rutile HfO2 (001), 6.4 Å thin film / MACE-MPA-0+D3(BJ) (machine-learned potential) / surface energy: 1.8 J/m2
V6WO12 in R-3, (10-11) surface, 11.2 Å film / r2SCAN / average DOS within approximately ±0.2 eV of the Fermi level: 0.224 states/eV per atom / spin polarization near the Fermi level: 100 % / maximum site-projected spin moment: 1.700 Bohr magnetons
MgZn3S4 in Cm, Ga_Zn defect (site 1 of 3), sublattice concentration 1/12 / vdW-DF-C09 (remark: doubtful: it includes the strain energy of another functional's geometry) / substitution energy: 1.4 eV
CaLa2P, (11-20) slab, thickness ≈ 8 Å, indices referred to the ordered cell, Ba substituted for the outermost Ca / PBEsol / mean nearest-neighbour (NN) spacing: 3.075 Å / separation of the outermost nuclei along the surface normal: 6.402 Å / nearest-neighbor distance between a substituted site and the rest of the film: 4.088 Å
Cd3HgSe2S2 in Amm2 / PET-OMat-S (machine-learned potential) / polycrystalline shear wave velocity: 1.686 km s⁻¹ / elastic Debye temperature θ_D: 185.4 K
BaRhIrSn2 (100) in I-4m2, 8.9 Å thin film / PET-OMat-S (machine-learned potential) / surface energy: 0.8 J/m2
AlB2-type YB2, Al_B defect, sublattice concentration 1/16 / r2SCAN / substitution energy: 1.7 eV
Cu3AsSe4 in I-42m, Cr_As defect, sublattice concentration 1/4 / HSE06 (remark: doubtful: it includes the strain energy of another functional's geometry) / substitution energy: -0.4 eV
Bi3AsSe3 (010) in P2_1/m, 10.5 Å thin film / HSE12s / E_vac − E_VBM: 5.0 eV
hexagonal InGaO3 in P63/mmc, Ru substituting for In, 1 in 6 / r2SCAN (remark: doubtful: the cell isn't fully relaxed) / substitution energy: 2.7 eV
Ta3W4Cr in P4/mmm, (110) surface, 8.9 Å film / r2SCAN / surface energy: 3.1 J/m2
CaYAuSn in F-43m, (110) surface, 7.8 Å film / r2SCAN / work function φ: 3.4 eV